DFT results

With r²SCAN, we obtain for CsF₂₀In₃NO₂Sc₃ (P1̄, no. 2) a bulk modulus B of 25 GPa. Calculations on C₂HfMo (R3m, no. 160) with r²SCAN yield a volume of 11.4 Å^3/atom.